Calculated properties

We ran ωB97M-V//r2SCAN+rVV10 on the reaction Zn* + F* + Hhfac(g) → Zn(hfac)* + HF(g) at a top Zn atom (originally bonded to 5 F) on (101)-oriented ZnF2 surface (1.32 nm² surface cell) (remark: not checked against measurements) and found that its reaction energy for uptake of the ligand is -0.64 eV.
When the reaction Ga(Me2amd)2* + F* + H(Me2amd)(g) → Ga(Me2amd)3* + HF(g) (Me2amd = N,N'-dimethylacetamidinate) at a top Ga atom (originally bonded to 5 F) on glassy GaF3 (1.39 nm² surface cell) is calculated with r2SCAN+rVV10 (remark: not checked against measurements; a state may be metastable; crowded by its periodic images; one site of one small amorphous model), the reaction energy for uptake of the ligand is 0.28 eV.
We ran rev-vdW-DF2//r2SCAN+rVV10 on the reaction ZrCl2* + F* + HCl(g) → ZrCl3* + HF(g) at a top Zr atom (originally bonded to 6 F; already out on the surface, 6.4 Å from its lattice site) on fluorinated monoclinic ZrO2(-111) surface at a F coverage of 18.0 nm⁻² (for a reconstructed variant of the surface, lateral cell area 1.33 nm²) (remark: not checked against measurements; the surface has many rebuilt forms, and lower ones may exist; the surface is metastable, as it has a lower form) and found that its reaction energy for uptake of the ligand is 0.26 eV.
We ran HSE06-D3(BJ)//r2SCAN+rVV10 on the reaction Sr(C2H5)* + F* + C2H6(g) → Sr(C2H5)2* + HF(g) at a top Sr atom (originally bonded to 7 F) on (111)-oriented SrF2 surface (1.29 nm² surface cell) (remark: not checked against measurements) and found that its reaction energy for uptake of the ligand is 3.15 eV.
We ran ωB97M-V//r2SCAN+rVV10 on the reaction Al* + PMe3(g) → Al(PMe3)* at a top Al atom (originally bonded to 6 F) on 6-coordinate surface site on α-AlF3(01-12) (1.92 nm² surface cell) (remark: not checked against measurements; a state may be metastable) and found that its reaction energy for uptake of the ligand is -1.73 eV.
When the reaction Ga* + Cl* + C2H6(g) → Ga(C2H5)* + HCl(g) at a top Ga atom (originally bonded to 3 N and 2 Cl) on GaN(0001), with three Cl for every four top Ga atoms (1.05 nm² cell) is calculated with r2SCAN+rVV10 (remark: not checked against measurements; the polar slab has an unscreened field), the reaction energy for uptake of the ligand is 1.50 eV.
We ran rev-vdW-DF2//r2SCAN+rVV10 on the reaction Ni(C2H5)* + F* + C2H6(g) → Ni(C2H5)2* + HF(g) at a top Ni atom (originally bonded to 5 F) on (110)-oriented NiF2 surface (1.20 nm² surface cell) (remark: not checked against measurements; electrons also move or pair; its electronic state is in doubt) and found that its reaction energy for uptake of the ligand is 1.66 eV.
When the reaction YI2* + F* + HI(g) → YI3* + HF(g) at a top Y atom (originally bonded to 8 F) on (010)-oriented YF3 surface (1.66 nm² surface cell) is calculated with HSE06-D3(BJ)//r2SCAN+rVV10 (remark: not checked against measurements), the reaction energy for uptake of the ligand is -0.02 eV.
When the reaction Ba(NH3)* + NH3(g) → Ba(NH3)2* at a top Ba atom (originally bonded to 7 F) on (111)-oriented BaF2 surface (1.48 nm² surface cell) is calculated with r2SCAN+rVV10 (remark: not checked against measurements), the reaction energy for uptake of the ligand is -0.42 eV.
When the reaction Sc(OH)* + F* + H2O(g) → Sc(OH)2* + HF(g) at a top Sc atom (originally bonded to 5 F) on fivefold site on the (100) surface of ScF3 (1.62 nm² surface cell) is calculated with RPBE//r2SCAN+rVV10 (remark: not checked against measurements; includes a rearrangement of the surface), the reaction energy for uptake of the ligand is 0.66 eV.
We ran rev-vdW-DF2//r2SCAN+rVV10 on the reaction Hf(NH2)* + Cl* + NH3(g) → Hf(NH2)2* + HCl(g) at a top Hf atom (originally bonded to 4 O and 3 Cl) on chlorinated monoclinic HfO2(-111), with 9.2 Cl per nm² (1.31 nm² cell) (remark: not checked against measurements; a state may be metastable; includes the strain of a crowded layer; may include a rearrangement of the surface) and found that its reaction energy for uptake of the ligand is 0.14 eV.
We ran rev-vdW-DF2//r2SCAN+rVV10 on the reaction Hf(C2H5)2* + F* + C2H6(g) → Hf(C2H5)3* + HF(g) at a top Hf atom (originally bonded to 6 F) on glassy HfOF2 (1.39 nm² surface cell) (remark: not checked against measurements; one site of one small amorphous model) and found that its reaction energy for uptake of the ligand is 2.72 eV.
We ran ωB97M-V//r2SCAN+rVV10 on the reaction Zr* + en(g) → Zr(en)* (en = ethylenediamine) at the added Zr atom (originally bonded to 6 F) on β-phase ZrF4(100) with a single added ZrF4 unit (1.54 nm² surface cell) (remark: not checked against measurements) and found that its reaction energy for uptake of the ligand is -3.22 eV.
When the reaction Si* + F* + iPrOH(g) → Si(OiPr)* + HF(g) at a top Si atom (originally bonded to 3 N and 1 F) on β-Si3N4(0001) with 6.0 F and 6.0 NH per nm² (1.50 nm² cell) is calculated with HSE06-D3(BJ)//r2SCAN+rVV10 (remark: not checked against measurements), the reaction energy for uptake of the ligand is 0.14 eV.
When the reaction Al(SCH3)* + F* + CH3SH(g) → Al(SCH3)2* + HF(g) at a top Al atom (originally bonded to 3 O and 3 F) on fluorinated α-Al2O3(0001) with 15.3 F/nm² (1.37 nm² surface cell) is calculated with ωB97M-V//r2SCAN+rVV10 (remark: not checked against measurements; a state may be metastable), the reaction energy for uptake of the ligand is 1.90 eV.
When the reaction Cu* + Cl* + Hacnac(g) → Cu(acnac)* + HCl(g) (acnac = 4-iminopent-2-en-2-olate) at a top Cu atom (originally bonded to 3 Cl) on (110)-oriented CuCl surface (1.60 nm² surface cell) is calculated with r2SCAN+rVV10 (remark: not checked against measurements; the whole slab distorted, so it may not be the real surface), the reaction energy for uptake of the ligand is 0.32 eV.